DFT results

YHSe [P4/nmm]
functional: r2SCAN
strain at the best match to Si(001) that keeps its symmetry: 0.4 %
smallest cell that fits Si(001) within 2%: 15 Å²
strain at the best simple match to Si(001): 0.4 %

BaLaMgO2(BO3) [P4bm]
functional: r2SCAN
strain at the best match to Si(001) that keeps its symmetry: 4.1 %
smallest cell that fits Si(001) within 2%: 133 Å²
strain at the best simple match to Si(001) that keeps its symmetry: 4.1 %
strain at the best simple match to Si(001): 4.1 %

Mn2Co3Ni2Ga [P4mm]
functional: r2SCAN
strain at the best match to Si(001) that keeps its symmetry: 5.3 %
smallest cell that fits Si(001) within 2%: 133 Å²
strain at the best simple match to Si(001) that keeps its symmetry: 5.3 %
strain at the best simple match to Si(001): 5.3 %